1. Cl-terminated Si(110), reaction GeH4(g) + Cl* → GeH3* + HCl(g) (exchange with a surface group; the two bonds swap partners) at a surface Si atom, 1.25 nm² surface cell: ωB97M-V//r2SCAN+rVV10 (remark: not checked against measurements; includes a rearrangement after desorption; includes the strain of a crowded layer) desorption energy of the gaseous product -2.31 eV
2. α-quartz SiO2(10-10) with 7.6 vicinal silanols per nm², etch step (*O)3SiF + HF(g) + H2O(g) → (*O)2SiF2 + *OH + H2O(g) (HF breaking the Si-O back bond, with H2O as the proton's relay), 1.31 nm² surface cell: ωB97M-V//r2SCAN+rVV10 (remark: not checked against measurements; a better way to the gas may need less; the reference surface relaxed to a lower form) desorption energy of the gaseous product 0.48 eV
3. Mo(110) with 0.9 F per nm² on its terrace, etch step *MoF3 + *F → MoF4(g) (the Mo is an adatom, and takes F from the terrace), 1.12 nm² cell: RPBE//r2SCAN+rVV10 (remark: not checked against measurements; the open-shell product is less sure; the path was followed in a higher electronic state) desorption energy of the gaseous product 2.39 eV
4. α-phase Al2O3(0001) surface after hydroxylation, with an areal density of bridging OH of 15.3 nm⁻², reaction O-H* + Zr(NMe2)4 → O-Zr(NMe2)3* + HNMe2 (first ligand exchange), 1.37 nm² surface cell: HSE06-D3(BJ)//r2SCAN+rVV10 (remark: not checked against measurements; includes a rearrangement after desorption) desorption energy of the gaseous product -0.26 eV
5. H-covered Ge(001)-2×1, strained by +1.5% in its plane, reaction H* + H* → H2(g) (recombinative desorption; both atoms leave one Ge atom) with both atoms from the first of two neighbouring top atoms that aren't dimerised (GeH-H and GeH-H), 2.64 nm² cell: ωB97M-V//r2SCAN+rVV10 (remark: not checked against measurements; includes a rearrangement after desorption) desorption energy of the gaseous product -0.01 eV
6. hydrogen-covered silicon (001)-2×1 surface with a single subsurface phosphorus atom immediately under the reacting site, reaction BH3(g) + H* → BH2* + H2(g) (exchange with a surface group; the two bonds swap partners) at a surface Si atom, 2.36 nm² surface cell: HSE06-D3(BJ)//r2SCAN+rVV10 (remark: not checked against measurements; a state may be no true minimum) desorption energy of the gaseous product 0.05 eV
7. Au(111) with a terrace F coverage of 7.7 nm⁻², etch step *AuF + *F → AuF2(g) (the Au is an adatom, and takes F from the terrace), 1.16 nm² surface cell: RPBE//r2SCAN+rVV10 (remark: not checked against measurements; the open-shell product is less sure) desorption energy of the gaseous product 0.57 eV, desorption energy of the gaseous product (from its lowest adsorbed form found) 0.66 eV
8. m-HfO2(-111) surface with mixed hydroxylation, 2.3 bridging and 2.3 terminal OH per nm², reaction O-Hf(NEt2)3* + H2O → O-Hf(NEt2)2(OH)* + HNEt2 (co-reactant's ligand exchange; following O-H* + Hf(NEt2)4 → O-Hf(NEt2)3* + HNEt2; the grafted Hf is bonded to two O of the surface), 1.31 nm² surface cell: RPBE//r2SCAN+rVV10 (remark: not checked against measurements; includes a rearrangement after desorption) desorption energy of the gaseous product -2.36 eV
9. amorphous Si3N4 functionalized with NH2 (4.3/nm²) and NH (4.3/nm²), etch step (*N)3SiF + HF(g) + NH3(g) → (*N)2SiF2 + *NH + NH3(g) (HF breaking the Si-N back bond, with NH3 as the proton's relay), at the Si atom initially bonded to one F (1.60 Å) and three N (1.73, 1.76, 1.78 Å), 1.73 Å bond cleaved, 1.16 nm² surface cell: RPBE//r2SCAN+rVV10 (remark: not checked against measurements; a better way to the gas may need less; its edge-sharing tetrahedra may be unusually reactive; one patch of a glass that a learned potential made; one site of one small amorphous model; other bonds change too; the surface is metastable, as it has a lower form) desorption energy of the gaseous product 0.09 eV
10. W(110) with a terrace Cl coverage of 3.5 nm⁻², etch step *WCl3 + *Cl → WCl4(g) (the W is an adatom, and takes Cl from the terrace), 1.13 nm² surface cell: r2SCAN+rVV10 (remark: not checked against measurements; a structure isn't fully relaxed; the open-shell product is less sure) desorption energy of the gaseous product 5.54 eV
11. Cl-covered Si(001)-2×1, reaction Si2H6(g) + Cl* → SiH3* + SiH3Cl(g) (exchange with a surface group; the two bonds swap partners) at a surface Ge atom next to Ge, 2.36 nm² surface cell: r2SCAN+rVV10 (remark: not checked against measurements; includes a rearrangement after desorption) desorption energy of the gaseous product -0.13 eV
12. hydroxylated monoclinic ZrO2(001), with 7.5 bridging OH per nm², reaction O-H* + Zr(NMe2)4 → O-Zr(NMe2)3* + HNMe2 (first ligand exchange), 1.07 nm² cell: HSE06-D3(BJ)//r2SCAN+rVV10 (remark: not checked against measurements; includes a rearrangement after desorption; other bonds change too) desorption energy of the gaseous product 0.02 eV
13. GaN(0001), with three Cl for every four top Ga atoms, etch step *GaCl2 + *N + HF(g) + HF(g) → *GaCl2-F + *N-H + HF(g) (HF splitting its H-F bond over GaCl2 and N, with a second HF as the proton's relay), 1.05 nm² surface cell: RPBE//r2SCAN+rVV10 (remark: not checked against measurements; a better way to the gas may need less; other bonds change too; the polar slab has an unscreened field; the product isn't quite the equation's) desorption energy of the gaseous product -0.38 eV
14. AlN(10-10), with one NH2 on each top Al and one H on each top N, reaction NH2* + aniline → NHPh* + NH3 (surface group's replacement), 0.93 nm² cell: HSE06-D3(BJ)//r2SCAN+rVV10 (remark: not checked against measurements; includes a rearrangement after desorption) desorption energy of the gaseous product -1.12 eV
15. 4H-SiC(0001), with one OH on each top Si atom, etch step (*C)3Si(OH) + H2O(g) + H2O(g) → (*C)2Si(OH)2 + *CH + H2O(g) (H2O breaking the Si-C back bond, with a second H2O as the proton's relay), 0.98 nm² cell: r2SCAN+rVV10 (remark: not checked against measurements; a better way to the gas may need less; on the hexagonally stacked one of this polytype's two terraces) desorption energy of the gaseous product 0.55 eV
16. otherwise clean Si(001)-2×1, with one Ga atom as the first atom's partner in its dimer, reaction H* + H* → H2(g) (recombinative desorption) at neighbouring atoms of two dimers in one row (Si-H and Si-H), 2.36 nm² cell: RPBE//r2SCAN+rVV10 (remark: not checked against measurements; a bare dimer is flat rather than buckled in some state; includes a rearrangement after desorption) desorption energy of the gaseous product -0.25 eV